Crystal; Symmetry; Case; Method; Remark; Substitution energy [eV]
trigonal HfTa₂C₃; P-3m1; Mn substitutional on Ta (Mn_Ta), substituted fraction x = 1/8; DFT-PBE; -; 2.70
monoclinic Mo₄S₄SeTe₃; Cm; Nb substitutional on Mo (Nb_Mo) (next to 4 S and 2 Se), substituted fraction x = 1/8; DFT-r2SCAN; doubtful: it includes the strain energy of another functional's geometry; -1.19